First-principles data

ordered Mg0.5Zn0.5Sc2O4 (F-43m)
functional: PBE
hole conductivity effective mass (directional harmonic mean): 1.091 mₑ

ordered InGa0.5Al0.5O3 (R3), +1.2% strain applied along the [1-100] axis
functional: PBE
remark: doubtful
hole conductivity effective mass (directional harmonic mean): 1.734 mₑ

tantala (Ta2O5) (Cmmm), +0.5% equibiaxial strain in (100)
functional: PBE
hole conductivity effective mass (directional harmonic mean): 2.262 mₑ
strain energy: 0.950 meV/atom
avg. in-plane stress (+ = tension): 2.336 GPa

ordered Sc0.5In0.5N (C2/m)
functional: PBEsol
hole conductivity effective mass (directional harmonic mean): 0.522 mₑ

double perovskite MgBa2TeO6
functional: PBE
remark: doubtful
hole conductivity effective mass (directional harmonic mean): 1.245 mₑ

ordered Zn0.5Cd0.5Ga0.5Al1.5O4 (R3m), -0.75% equibiaxial strain in (0001)
functional: PBEsol
hole conductivity effective mass (directional harmonic mean): 0.946 mₑ
strain energy: 1.272 meV/atom
avg. in-plane stress (+ = tension): -2.670 GPa

KBiSn2O6 (Amm2), -1% strain applied along the [010] axis
functional: LDA
hole conductivity effective mass (directional harmonic mean): 1.596 mₑ

Mg3Y2P4 (P-43m)
functional: mBJ
hole conductivity effective mass (directional harmonic mean): 0.709 mₑ

ordered Sn0.25Ge0.25Si0.5O2 (Pm)
functional: LDA
hole conductivity effective mass (directional harmonic mean): 1.410 mₑ

beta-silicon nitride, -0.5% equibiaxial strain in (10-10)
functional: PBE+D3(BJ)
hole conductivity effective mass (directional harmonic mean): 0.991 mₑ

Sr2HfSnO6 (I4/m)
functional: r2SCAN
remark: doubtful
hole conductivity effective mass (directional harmonic mean): 1.940 mₑ

2H-tungsten telluride, -0.75% equibiaxial strain in (0001)
functional: rev-vdW-DF2
hole conductivity effective mass (directional harmonic mean): 0.485 mₑ
strain energy: 1.498 meV/atom
avg. in-plane stress (+ = tension): -1.208 GPa

thortveitite-type cadmium pyroarsenate, +1.5% (001) biaxial strain, out-of-plane dimension fixed
functional: LDA
hole conductivity effective mass (directional harmonic mean): 1.593 mₑ
strain energy: 4.142 meV/atom
avg. in-plane stress (+ = tension): 3.192 GPa

ZrSi7C8 (R3m)
functional: PBE
hole conductivity effective mass (directional harmonic mean): 0.908 mₑ

InGa3O6 (Cm), +4.5% biaxial strain in the (010) plane
functional: PBE
hole conductivity effective mass (directional harmonic mean): 4.870 mₑ
strain energy: 37.59 meV/atom
avg. in-plane stress (+ = tension): 10.74 GPa

cubic LAO
functional: r2SCAN+D4
remark: doubtful
hole conductivity effective mass (directional harmonic mean): 0.907 mₑ

α-Bi2SeO5
functional: PBE+D3(BJ)
hole conductivity effective mass (directional harmonic mean): 1.662 mₑ

LaNbO4 (P-4m2)
functional: PBE
hole conductivity effective mass (directional harmonic mean): 6.217 mₑ

GaAl2PAs2 (Cm), -2.25% equibiaxial strain in (001)
functional: PBE
hole conductivity effective mass (directional harmonic mean): 0.227 mₑ
strain energy: 9.987 meV/atom
avg. in-plane stress (+ = tension): -3.166 GPa

GeC (P63/mmc)
functional: optB86b-vdW
hole conductivity effective mass (directional harmonic mean): 0.519 mₑ

ordered Mg2Ge0.5Si0.5O4 (F-43m)
functional: SCAN
hole conductivity effective mass (directional harmonic mean): 2.109 mₑ

ordered Ge0.5Si0.5O2 (P2), -1.5% strain applied along the [001] axis
functional: mBJ
remark: doubtful
hole conductivity effective mass (directional harmonic mean): 5.464 mₑ

manganese silicon nitride (MnSiN2) (Pna21)
functional: PBEsol
hole conductivity effective mass (directional harmonic mean): 1.205 mₑ
maximum local spin moment: 3.469 Bohr magnetons

VCoSi (F-43m)
functional: WC
hole conductivity effective mass (directional harmonic mean): 0.669 mₑ